Q: What does DFT-PBEsol give for ε-Ti2N?
A: The bulk modulus B0 is 218 GPa.